Simulation summary

formula; system; functional; remark; mean F-Hf ICOHP (added F bonded to 2 Hf) [eV]; mean F-Hf bond order ICOBI (added F bonded to 2 Hf)
aminated monoclinic HfO2(001), with 3.8 bridging NH2 and 3.8 bridging OH per nm², after replacing 2.8 NH2 per nm² by F; 1.05 nm² cell; r2SCAN+rVV10; "from a provisional projection; the starting surface has a lower form"; -3.87; 0.39